First-principles data

We ran PBE+D2 on a sheet of GeS2 [P42/nmc] (4 layers) and found that its computed band gap is 1.13 eV. Experiment gives bulk GeS2 (amorphous) an optical gap of 3.07 eV. We ran PBE on β-SiC (110) (10.8 Å layer with hydrogen surface passivation) and found that its ionization potential is 5.02 eV. When Bi at the Ge position (Bi<sub>Ge</sub>) (site 1 of 2) in SnGe<sub>2</sub>Si<sub>3</sub>N<sub>8</sub> [Pm] (1 out of 4) is calculated with PBEsol (remark: doubtful), the net spin magnetic moment per cell is 0.124 μB and the max. atomic spin moment m<sub>s</sub> is 0.027 μB. We ran HSE06@PBE on the (100) facet of potassium magnesium antimonide KMgSb [P4/nmm] (film thickness 4.8 Å) and found that its computed band gap is 1.61 eV.